| Crystal | Case | Functional | Remark | A_iso(⁷⁵As) [MHz] | b(⁷⁵As) (anisotropic hf term, A∥ = a + 2b) [MHz] |
|---|---|---|---|---|---|
| gallium monoarsenide (GaAs) | vacancy–silicon complex (Vac(Ga)–Si(As)), charge -1, spin 1/2, about Cs symmetry, nucleus: As with 3 Ga at 2.42 to 2.46 Å, 3.74 Å from the atom with the most spin, mean of 2 alike | hybrid DFT (HSE06) | this charge is never the stable one; the isotropic part lacks core polarization; in a test radical the isotropic part was over 25% off the all-electron value | 105 | 10.3 |